| formula | space group | case | functional | remark | computed smallest direct gap [eV] |
|---|---|---|---|---|---|
| Ca3Ag2F8 | P2/m | (001) surface, 9.6 Å film | HSE06 | - | 4.485 |
| (001)-oriented potassium trichloride surface | P-1 | d_slab = 7.6 Å | HSE06 | - | 4.398 |
| 2H-WTe2 | P63/mmc | - | rev-vdW-DF2 | - | 1.004 |
| AgSnSb | F-43m | (110) surface, 7.1 Å film | r2SCAN | doubtful: the gap is so narrow that the bands may be crossed or inverted | 0.486 |
| (010)-oriented CsRbPb2Bi2 surface | Imm2 | d_slab = 14.0 Å | N12 | - | 0.530 |
| Sn4PtS5Se5 | Cm | 2D slab, 2-layer slab | rev-vdW-DF2 | - | 0.724 |
| calcium magnesium oxide | - | thin film exposing the (010) face, ~9 Å thick, outermost Mg replaced by Zn | PBEsol | - | 2.970 |
| (100)-oriented Mg3Hg2Se5 surface | I-4m2 | d_slab = 8.5 Å | HISS | - | 2.260 |
| (110)-oriented Pb2Sn2SSe3 surface | P4mm | d_slab = 14.9 Å | sX-LDA | - | 0.390 |
| (010)-oriented Ca4PBr5 surface | C2/m | d_slab = 6.2 Å | HSE06 | - | 1.868 |
| (11-20)-oriented RbBS2 surface | R-3c | d_slab = 7.9 Å | PBEsol | - | 2.667 |
| beryllium nitride | - | thin film exposing the (10-10) face, ~7 Å thick, outermost Be replaced by Zn | LDA | - | 1.708 |
| Sr4CaO5 | I4/m | - | r2SCAN+D4 | - | 3.938 |
| (100)-oriented CdSnWO6 surface | P4_2nm | d_slab = 9.7 Å | HISS | - | 4.579 |
| CaCl2-type platinum(IV) oxide | - | - | PBEsol | - | 0.893 |
| (11-20)-oriented K3LaBr6 surface | R-3 | d_slab = 16.5 Å | HSE06 | - | 4.862 |